- thermal ALD of TiSi on Si-terminated TiSi(210) (axes b < c < a) from Ti(CH3)2Cp2, then SiCl4, then H2, doses: 10 Pa for 2 s then 100 Pa for 10 s then 100 Pa for 10 s, with 5 s purges: a mean-field microkinetic model on rev-vdW-DF2 (worse than guessing on published processes) (remark: this model missed its lab check; growth from the precursor alone may be false; the model has no sink for the precursor's carbon, so any that stays limits growth; some by-products' volatility is assumed; no growth of TiSi, with solid C favoured; that may be false, as this functional puts deposition too far uphill) net Si GPC at 300 °C 0.054 atoms/nm², net Ti GPC at 300 °C 0.027 atoms/nm²
- TiF4→Si2Cl6→H2 thermal ALD of TiSi2 on Si/Ti-terminated C54 TiSi2(131) (a < b < c), doses: 10 Pa for 2 s then 100 Pa for 10 s then 100 Pa for 10 s, with 5 s purges: a mean-field microkinetic model on rev-vdW-DF2 (worse than guessing on published processes) (remark: this model missed its lab check; some by-products' volatility is assumed; no growth of TiSi2; that may be false, as this functional puts deposition too far uphill) net Si GPC at 400 °C -0.11 atoms/nm², net Ti GPC at 400 °C -0.056 atoms/nm²